According to DFT-HSE06, orthorhombic Ti₅Ir₆Cu (space group Immm, no. 71) has an electronic DOS in a window of about ±0.4 eV centered on the Fermi energy of 0.384 states/eV per atom. According to r²SCAN+rVV10, SnPtS4 (space group P3m1) (-3% biaxial strain in the (0001) plane) has a calculated smallest direct gap of 1.953 eV. According to PET-OMAD-S (machine-learned potential), rhombohedral Mg₄Au₃In (space group R3̄m, no. 166) has a polycrystalline shear modulus in the Voigt-Reuss-Hill approximation of 21.87 GPa, a polycrystalline Young's modulus (Hill) of 59.66 GPa, a stiffness matrix element C11 of 119.2 GPa, a stiffness matrix element C12 of 61.13 GPa, a stiffness matrix element C13 of 41.17 GPa and a stiffness matrix element C33 of 131.4 GPa. According to BEEF-vdW, orthorhombic indium monoantimonide (space group Cmcm, no. 63) (under 4 GPa) has a R(589 nm) of 75.46 %, a real refractive index (589 nm) of 3.188, an extinction coefficient at 589 nm of 5.867, a real refractive index (193 nm) of 0.588 and an extinction coefficient at 193 nm of 2.207. Experiment gives InSb (F-43m) at ambient pressure a refractive index of 3.96 (298 K). According to DFT-r2SCAN, tetragonal Ca₃GeO₅ (space group I4/mcm, no. 140) (remark: doubtful: two programs disagree under PBEsol) has an avg. NN distance at the Ge site (4 neighbors) of 1.744 Å. According to DFT-r2SCAN, rhombohedral LiScBi₂O₆ (space group R3, no. 146) has an average volume per atom of 14 Å^3/atom. According to DFT (LDA), tetragonal ScCu₄As₂ (space group P4₂/mnm, no. 136) has an electronic DOS in a window of about ±0.4 eV centered on the Fermi energy of 0.312 states/eV per atom. At the DFT-PBEsol level, SnTaO3 (space group C2) (+1.6% biaxial strain in the (100) plane) shows a strain energy of 1.963 meV/atom and a mean in-plane stress σ_∥ (positive = tensile) of 1.581 GPa. At the DFT-HSE06 level, tetragonal YScRh₂Te₂ (space group P4̄m2, no. 115) shows a calculated electronic band gap of 0.9 eV. According to DFT-r2SCAN, orthorhombic TaPtSi (space group Pnma, no. 62) has an electronic DOS in a window of about ±0.4 eV centered on the Fermi energy of 0.482 states/eV per atom. At the LAK level, tetragonal BaAl₂TiO₆ (space group P4/mmm, no. 123) shows an average volume per atom of 10 Å^3/atom. At the BEEF-vdW level, orthorhombic Na₂CuSbS₄ (space group Pmm2, no. 25) shows an electronic DOS in a window of about ±0.4 eV centered on the Fermi energy of 0.503 states/eV per atom, an electron spin polarization in an energy window around E_F of -27.31 % and a maximum atom-resolved spin moment of 0.296 μB. At the BLYP level, tetragonal Ti₂RuNiBi₂ (space group I4̄2d, no. 122) (lattice fixed to that of Ti₂RuNiSb₂) shows a harmonic average of the effective mass of holes over crystal directions of 0.701 m_0. At the GLLB-SC level, chalcopyrite copper thiogallate (space group I4̄2d, no. 122) (-2% axial strain in the [110] direction) shows a harmonic average of the effective mass of holes over crystal directions of 0.549 m_0. In experiments on unstrained CuGaS2 (chalcopyrite, I-42d), the hole mass is 0.69 m_e. According to rVV10, tetragonal zinc telluride (space group P4/nmm, no. 129) has a volumetric mass density of 5.681 g/cm³, an average nearest-neighbour interatomic distance of 2.750 Å, a lattice parameter a of 4.333 Å, a c-axis lattice parameter of 6.008 Å and an avg. NN distance at the Zn site (8 neighbors) of 2.907 Å. Experimentally, ZnTe (zincblende, F-43m) has a density of 5.7 g/cm³. At the PBEsol0 level, orthorhombic InGa₄P₃Sb₂ (space group Imm2, no. 44) (+0.8% axial strain in the [001] direction) shows a calculated smallest direct gap of 1.300 eV. At the MS2 level, tetragonal Hg₂SnSiP₄ (space group I4̄, no. 82) shows a calculated electronic band gap of 0.8 eV. According to DFT-r2SCAN, monoclinic Au₆CuAl₂ (space group C2/m, no. 12) (+3.6% equibiaxial strain in (001), other strain components zero) has an electronic DOS in a window of about ±0.2 eV centered on the Fermi energy of 0.300 states/eV per atom, a strain energy of 29.11 meV/atom and a mean in-plane stress σ_∥ (positive = tensile) of 7.035 GPa. At the AM05 level, trigonal TaNb₂CN₂ (space group P3̄m1, no. 164) shows an electronic DOS in a window of about ±0.2 eV centered on the Fermi energy of 0.434 states/eV per atom. At the DFT-r2SCAN level, orthorhombic TaW₅Mo (space group Fmm2, no. 42) shows a ΔE_f of 0.0 eV/atom. According to PET-OMat-S (machine-learned potential), orthorhombic Hg₂Pt₂Ga (space group Immm, no. 71) has a ΔE_f of -0.2 eV/atom. According to LAK, orthorhombic Mn₃Co₂Ni₇ (space group Pmmm, no. 47) has a calculated electronic band gap of 0.0 eV. According to DFT (LDA), orthorhombic LiCaCl₃ (space group Cmc2₁, no. 36) (under +3.38% shear between [001] and [010]) has a strain energy of 1.000 meV/atom and a shearing stress of 0.467 GPa. According to DFT-HSE06, trigonal WNb₃C₂N₂ (space group P3m1, no. 156) (remark: without LO-TO splitting) has a highest-frequency Γ mode without LO–TO splitting of 747 cm⁻¹. According to DFT-HSE06, Sc4As2Se3 (space group C2/m) has a shortest As–neighbor distance in the first coordination shell of 2.545 Å and a distance from arsenic to the furthest atom in its first coordination sphere of 2.659 Å. At the DFT-r2SCAN level, SrCr2O5 (space group P21/m) (on the lattice of SrV2O5) shows an electronic DOS in a window of about ±0.4 eV centered on the Fermi energy of 0.312 states/eV per atom, an electron spin polarization in an energy window around E_F of 50.01 % and a maximum atom-resolved spin moment of 1.811 μB. According to DFT-r2SCAN, cubic TaCoPtAl (space group F4̄3m, no. 216) has an electronic DOS in a window of about ±0.2 eV centered on the Fermi energy of 0.654 states/eV per atom, a Fermi velocity averaged over the Fermi surface of 3.313 10⁵ m/s, an electron spin polarization in an energy window around E_F of -45.07 % and a maximum atom-resolved spin moment of 1.656 μB. At the DFT-PBEsol level, orthorhombic Sc₃GaO (space group Pmmm, no. 47) shows an average volume per atom of 16 Å^3/atom. At the TM level, cubic Lu₆Al₂O (space group Fm3̄m, no. 225) shows an electronic DOS in a window of about ±0.2 eV centered on the Fermi energy of 0.798 states/eV per atom. At the vdW-DF-C09 level, monoclinic CsScH₂P₂O₈ (space group P2₁/c, no. 14) (+3% axial strain in the [100] direction) shows a harmonic average of the effective mass of holes over crystal directions of 4.292 m_0. According to DFT-r2SCAN, cubic tetramanganese nitride (space group Pm3̄m, no. 221) (-0.8% axial strain in the [111] direction) has a magnetic moment of 2.8 Bohr magnetons per atom. As measured, unstrained Mn4N (Pm-3m) has a saturation moment per atom of 0.194 μB. At the MACE-MPA-0 (machine-learned potential) level, tetragonal NaGaGeO₄ (space group I4̄, no. 82) shows a polycrystalline shear modulus in the Voigt-Reuss-Hill approximation of 24.78 GPa, a polycrystalline Young's modulus (Hill) of 63.33 GPa, a stiffness matrix element C11 of 88.78 GPa, a stiffness matrix element C12 of 26.89 GPa, a stiffness matrix element C13 of 37.85 GPa and a stiffness matrix element C33 of 53.28 GPa.